First-principles data

W3ZrS7Se (space group P3m1)
functional: rVV10
ΔHf: -0.78 eV/atom

CsHS (space group I4/m)
functional: HSE06
computed Eg: 4.62 eV

NiCuCo2Zr8 (space group P422)
functional: PET-OMat-S (machine-learned potential)
ΔHf: -0.23 eV/atom

YAl (space group Cmcm)
functional: PET-OMat-S (machine-learned potential)
softest optical mode frequency at q = 0 (negative if unstable): 123.3 1/cm